DFT results

1. La2PdCuGe4 (Amm2): r²SCAN mean Bader charge (La) 1.54 e, mean Bader charge (Pd) -0.82 e, mean Bader charge (Cu) -0.30 e, mean Bader charge (Ge) -0.49 e
2. Ti4VGa3 (I4/mcm): r²SCAN mean Bader charge (Ti) 1.08 e, mean Bader charge (V) 0.40 e, mean Bader charge (Ga) -1.57 e